Q: What does r2SCAN+U give for NiMnO2 (R-3m)?
A: The overpotential for the oxygen evolution reaction (OER) is 0.83 V, the free energy change from *OH to *O is 2.06 eV, the OH adsorption free energy is 0.94 eV and the absolute deviation of the OH* → O* reaction free energy from 1.6 eV is 0.46 eV.

Task: estimate the r2SCAN+U result for CaMnGeO4 (Pnma).
Answer: overpotential for the oxygen evolution reaction (OER) 0.54 V, free energy change from *OH to *O 1.77 eV, OH adsorption free energy 0.49 eV and absolute deviation of the OH* → O* reaction free energy from 1.6 eV 0.17 eV

Q: What does r2SCAN+U give for wolframite-type MnMoO4 (P2/c)?
A: The overpotential for the oxygen evolution reaction (OER) is 0.94 V, the free energy change from *OH to *O is 2.17 eV, the OH adsorption free energy is 1.21 eV and the absolute deviation of the OH* → O* reaction free energy from 1.6 eV is 0.57 eV.

Task: estimate the r2SCAN+U with 3.7 eV on Mn result for CoMnO2 (R-3m) (u: Mn 3.7).
Answer: overpotential for the oxygen evolution reaction (OER) 0.57 V, free energy change from *OH to *O 1.80 eV and OH adsorption free energy 1.38 eV